A defect pair of B-site Be and a N vacancy in cubic boron nitride (charge +1, spin 1/2, about C3v symmetry, nucleus: Be with 3 N at 1.60 Å, part of the defect, 2.85 Å from the atom with the most spin) was studied in DFT-HSE06, where its isotropic ⁹Be hyperfine coupling a equals -2.10 MHz, its axial ⁹Be hyperfine coupling b (A∥ = a + 2b) equals -1.61 MHz, its quadrupole coupling eQVzz/h of ⁹Be equals 2.30 MHz, its field-gradient asymmetry η equals 0.00, its net spin on the atom (in its Voronoi cell) equals 0.119 electrons and its net s spin on the atom (in its PAW sphere) equals 0.002 electrons.
Be on Al's site next to Sc on Al's site in wurtzite AlN (P63mc) (charge 0, spin 1/2, about C1 symmetry, nucleus: Be with 3 N at 1.68 to 1.74 Å, part of the defect, 2.6 Å from the atom with the most spin) was studied in PBEsol on HSE06 geometries, where its isotropic ⁹Be hyperfine coupling a equals -0.97 MHz, its axial ⁹Be hyperfine coupling b (A∥ = a + 2b) equals -0.38 MHz, its quadrupole coupling eQVzz/h of ⁹Be equals 1.90 MHz and its net spin on the atom (in its Voronoi cell) equals 0.007 electrons.